DFT results

* interfacial As dangling bond backed by three Ga, with H added, in HfO₂/GaAs(110), 1.1 Å into the GaAs from interface 2, the lower (110) face of GaAs against HfO2: r²SCAN (remark: one site in one model; a lower structure may be missing; not checked against measurements) hydrogen binding energy relative to the interstitial 6.4 Å inside GaAs, with the Fermi level at the valence band maximum of GaAs (positive if bound) 1.59 eV, binding energy of H (positive for bound) referenced to the H interstitial 6.4 Å deep in GaAs, E_F at midgap of GaAs 1.59 eV, E_b (positive = bound) vs. H_i at 6.4 Å depth in GaAs, E_F = E_CBM of GaAs 0.96 eV